First-principles data

At the hybrid DFT (HSE06) level, an O vacancy with added H near the Si₄O₅N₂/Si(001) interface (1.5 Å into the a-Si₄O₅N₂ from interface 1) (remark: one site in one model; the passivant doesn't stay bonded at the defect; not checked against measurements) shows a binding energy (positive if bound) relative to interstitial H 4.3 Å into the amorphous Si4O5N2 (Fermi level at the VBM of Si) of 0.89 eV, a binding energy (positive if bound) relative to interstitial H 4.3 Å into the amorphous Si4O5N2 (Fermi level at mid-gap of Si) of 0.89 eV and a binding energy (positive if bound) relative to interstitial H 4.3 Å into the amorphous Si4O5N2 (Fermi level at the CBM of Si) of 0.75 eV.